DFT results

Crystal  Space group  Case  Theory  Remark  Result
RbCr(SO₄)₂  P3̄  300 K  r2SCAN+U  -  anharmonic phonon linewidth as a percentage of phonon frequency (weighted by heat capacity) 2.6
Yb on InAs(001)  -  -  r²SCAN  -  interface energy -2.98 J m-2
C₁₂H₂₂Au₂Cl₆F₄P₂  C2/m  -  r2SCAN+rVV10  -  EFG Vzz (Au) -57.9 ×10²¹ V/m²; quadrupole asymmetry parameter for gold 0.07; Au NQCC (absolute value) 766 MHz; highest zero-field quadrupole resonance frequency of the Au nuclei 383 MHz
La₈IrZn₂  C2/m  -  r²SCAN  -  EFG Vzz (Ir) 4.36 ×10²¹ V/m²; quadrupole asymmetry parameter for iridium 0.95; Ir NQCC (absolute value) 86.1 MHz; highest zero-field quadrupole resonance frequency of the Ir nuclei 49.1 MHz
WSe2  P-6m2  holes  HSE06 + SOC  -  maximum power factor divided by relaxation time at 300 K 11 ×10¹⁰ W/(m K² s); maximum power factor divided by relaxation time at 600 K 25 ×10¹⁰ W/(m K² s); maximum power factor divided by relaxation time at 900 K 38 ×10¹⁰ W/(m K² s)
Rb2PuBr4Cl2  C2/m  -  r2SCAN+rVV10  -  hull distance 4 meV/atom
KNb3O8  Cmcm  Hf on Nb's site, site 4c at 0 0.76 0.25, in the growth that favours it most  r2SCAN with HSE06 band edges  -  energy of formation for net charge 0 with the electron chemical potential at the VBM 2.11 eV; energy of formation for net charge -1 with the electron chemical potential at the VBM 3.36 eV
PbBi₂Te₄/GaTe vdW heterojunction  -  -  r2SCAN+rVV10  -  interface dipole 0.09 eV
Mg2AuGe  P4/mmm  197Au Mössbauer spectrum  r²SCAN  -  quadrupole splitting (QS) at the Au site 0.07 mm/s
Cd₂FeGeO₄  P1  -  r2SCAN+U  -  root mean square displacement (RMSD) of Ge along the crystallographic a axis at 298 K 0.077 angstrom; √⟨u_b²⟩ of Ge at 298 K 0.077 angstrom; √⟨u_c²⟩ of Ge at 298 K 0.076 angstrom; root mean square displacement (RMSD) of O along the crystallographic a axis at 298 K 0.098 angstrom; √⟨u_b²⟩ of O at 298 K 0.101 angstrom; √⟨u_c²⟩ of O at 298 K 0.098 angstrom
Cr₃TeO₈  P6₃mc  -  r2SCAN+U shifted to the HSE06 gap  -  index of refraction at 589 nm 1.55
Tl₂Hg₂ZrI₆  C2/m  -  r2SCAN+rVV10  -  EFG Vzz (Hg) 3.71 ×10²¹ V/m²; quadrupole asymmetry parameter for mercury 0.72; Hg NQCC (absolute value) 34.7 MHz; highest zero-field quadrupole resonance frequency of the Hg nuclei 18.8 MHz
Hf2N2Se  P63/mmc  holes  HSE06 + SOC  -  maximum power factor divided by relaxation time at 300 K 5.7 ×10¹⁰ W/(m K² s); maximum power factor divided by relaxation time at 600 K 15 ×10¹⁰ W/(m K² s); maximum power factor divided by relaxation time at 900 K 28 ×10¹⁰ W/(m K² s)
SrCa(CO3)2  Pmc21  at 300 K  r²SCAN  -  lattice thermal conductivity (κl) along [100] 1.5 W/mK; phonon thermal conductivity along b 1.8 W/mK; lattice thermal conductivity along the c axis 2.0 W/mK
Au₂Ga₂Se₃S  C2  -  r²SCAN  -  root-mean-square displacement of Au along one axis at 0 K 0.044 angstrom; root-mean-square displacement of Ga along one axis at 0 K 0.046 angstrom; root-mean-square displacement of Se along one axis at 0 K 0.045 angstrom; root-mean-square displacement of S along one axis at 0 K 0.052 angstrom
h-BN  P63/mmc  C on N's site next to a vacancy of N  HSE  C_N–v_N(0) is lower with its parts further apart  μ_spin(q = 0) 0 Bohr magnetons
PtF₄  Fdd2  Mn substituting for Pt (MnPt), at the chemical potential limit most favorable to the defect  r2SCAN with HSE06 band edges  -  energy of formation for net charge 0 with the electron chemical potential at the VBM 0.03 eV; energy of formation for net charge -1 with the electron chemical potential at the VBM 3.00 eV
WTe₂/W₀.₂₅Mo₀.₇₅Te₂ vdW heterojunction  -  -  r2SCAN+rVV10 with HSE06 band edges  this method missed its lab check  CBO (WTe2 relative to W0.25Mo0.75Te2) 0.049 eV
InAs(100) (F4̄3m)/AlSb(100) (F4̄3m), lattice match 2  -  -  r2SCAN+rVV10  -  work of separation per unit interface area 1.96 J m-2
Sr₂GaGeN  P2₁/m  Gd substituting for Sr (GdSr), 2e position (0.2, 0.25, 0.97), grown under conditions most conducive to this defect  r2SCAN with HSE06 band edges  further charges may be stable  formation energy for EF in the middle of the band gap 0.65 eV
Ni2Pd13  P-1  -  r²SCAN  -  average partial charge on nickel by Bader partitioning 0.43 e; average partial charge on palladium by Bader partitioning -0.07 e
Mg3Sn2O7  Cmc21  holes  HSE06 + SOC  The holes are so heavy that they may hop rather than move in bands, which the calculation assumes  maximum power factor divided by relaxation time at 300 K 19 ×10¹⁰ W/(m K² s); maximum power factor divided by relaxation time at 900 K 20 ×10¹⁰ W/(m K² s)
K₂AgAuF₆  I4/mmm  -  r2SCAN shifted to the HSE06 gap  -  index of refraction at 589 nm 1.10
Pt(NO3)2  P21/c  at 300 K  r2SCAN+rVV10  -  median speed of heat-carrying phonons along the lowest-κ direction 1.0 km s⁻¹; median lifetime of heat-carrying phonons along the direction of lowest thermal conductivity 13 ps
Sr₂GaAlSe₅  Cmc2₁  -  r2SCAN+rVV10  -  root-mean-square displacement of Sr along one axis at 298 K 0.110 angstrom; root-mean-square displacement of Ga along one axis at 298 K 0.099 angstrom; root-mean-square displacement of Al along one axis at 298 K 0.108 angstrom; root-mean-square displacement of Se along one axis at 298 K 0.104 angstrom
Ti₃RhPd₂  Pmmm  -  r²SCAN  -  μ_0M_s 0.27 T; spin polarization at EF 14 %
Cr₈Rh  I4/mmm  -  r2SCAN + SOC  -  magnetic anisotropy constant K -1.39 MJ/m³; E_MAE -0.13 meV per magnetic atom
Cs₂MnBr₄Cl₂  I4/mmm  -  r2SCAN + SOC  -  mL(Br) with spins along the c direction 0.018 Bohr magnetons
Sr₂Bi₂O₇  Imma  N substituting for O (NO), 4e (0, 0.25, 0.85), μi from equilibrium with the host's decomposition phases  r2SCAN with HSE06 band edges  -  energy of formation for net charge +2 with the electron chemical potential at the VBM 1.03 eV
Ti3Co4Ge4  Immm  -  r2SCAN + SOC  -  m_orb(Co) for M ∥ [0 0.86 1] 0.043 Bohr magnetons; m_orb(Co) for M ∥ [0 1 −0.23] 0.046 Bohr magnetons
gamma′-TiCo₃  -  -  r²SCAN  has imaginary modes; without LO-TO splitting  highest optical phonon frequency at Γ 302 1/cm
Ni₀.₃₇₅Zn₀.₆₂₅O  P6₃mc  random substitutional alloy  r²SCAN  -  net spin magnetization 0.00 μB per atom